According to vdW-DF3-opt1, Nb2WSiGe [Pmc21] has an average DOS within approximately ±0.4 eV of the Fermi level of 0.606 states/eV per atom and an energy relative to the composition-weighted average of Nb₂WSi₂ and Nb₂WGe₂ in their P4/mbm forms of 0.767 meV atom⁻¹.
According to DFT-HSE06, Hᵢ⁰ in PtNi₆Ge (platinum nickel germanide) [P6̄m2, No. 187] (supercell of 24 atoms) (remark: doubtful: the cells may be in different spin or electronic states, so their differences needn't come from the stated change) has an average DOS within approximately ±0.4 eV of the Fermi level of 0.317 states/eV per atom, a spin polarization ratio near the Fermi energy of -25.13 %, a net magnetic moment of the simulation cell (spin only) of 13.81 Bohr magnetons and a largest atomic spin magnetic moment of 0.853 Bohr magnetons.
According to DFT-HSE06, Au substituting for Pd in Ta3Pd2 [I4/mmm] (10% Au) has an average DOS within approximately ±0.4 eV of the Fermi level of 0.533 states/eV per atom.
According to AM05, Ti₂NbSb (titanium niobium antimonide) [P4/mmm, No. 123] has an average DOS within approximately ±0.4 eV of the Fermi level of 0.817 states/eV per atom.
According to DFT-r2SCAN, V_{O}⁰ (2-fold site) in Ge₂O₆SnZn [R3, No. 146] (supercell of 40 atoms) has an average DOS within approximately ±0.4 eV of the Fermi level of 0.002 states/eV per atom.
At the DFT-HSE06 level, the Mn-Pd-Bi compound MnPd₆Bi [P4/mmm, No. 123] shows an average DOS within approximately ±0.4 eV of the Fermi level of 0.418 states/eV per atom, a spin polarization ratio near the Fermi energy of -8.56 % and a largest atomic spin magnetic moment of 4.498 Bohr magnetons.
According to DFT-HSE06, a neutral Zn vacancy (12-fold site) in MgCu3Zn9 [P-1] (26-atom cell) has an average DOS within approximately ±0.4 eV of the Fermi level of 0.190 states/eV per atom.
At the DFT-HSE06 level, Mo_{Ti} in β-AuTi₃ (sublattice concentration 1/24) shows an average DOS within approximately ±0.4 eV of the Fermi level of 0.580 states/eV per atom.
According to DFT-HSE06, a neutral Ba vacancy (12-fold site) in Ba5Bi3O [Fmmm] (36-atom cell) has an average DOS within approximately ±0.4 eV of the Fermi level of 0.137 states/eV per atom.
At the BEEF-vdW level, Al_{Si} in Pu₃Si₂ (plutonium silicide) [P4/mbm, No. 127] (sublattice concentration 1/12) shows an average DOS within approximately ±0.4 eV of the Fermi level of 2.768 states/eV per atom, a spin polarization ratio near the Fermi energy of 77.22 %, a net magnetic moment of the simulation cell (spin only) of 101.7 Bohr magnetons and a largest atomic spin magnetic moment of 5.472 Bohr magnetons.
According to HSE03, Cd_{Pt} in L12 Pt₃Sn [Pm3̄m, No. 221] (sublattice concentration 1/24) has an average DOS within approximately ±0.4 eV of the Fermi level of 0.226 states/eV per atom.
According to DFT-r2SCAN, the Mg-Ag-In compound Mg₈Ag₂In [Imm2, No. 44] has an average DOS within approximately ±0.4 eV of the Fermi level of 0.312 states/eV per atom.
At the SCAN level, a neutral Pt-on-W antisite in WPt5 [R32] (24-atom cell) shows an average DOS within approximately ±0.4 eV of the Fermi level of 0.933 states/eV per atom.
At the AM05 level, Oᵢ⁰ in Al₂CNTa₄ [P3̄m1, No. 164] (supercell of 32 atoms) shows an average DOS within approximately ±0.4 eV of the Fermi level of 0.315 states/eV per atom.
According to HISS, the Ta-Pt-Cu-Zn compound TaPtCuZn [F4̄3m, No. 216] has an average DOS within approximately ±0.4 eV of the Fermi level of 0.235 states/eV per atom.
At the DFT-PBEsol level, W_{In} in D019 InNi₃ (sublattice concentration 1/6) (remark: doubtful: the average over energy may be far from the value at the Fermi level itself, and can even change the other way) shows an average DOS within approximately ±0.4 eV of the Fermi level of 1.086 states/eV per atom.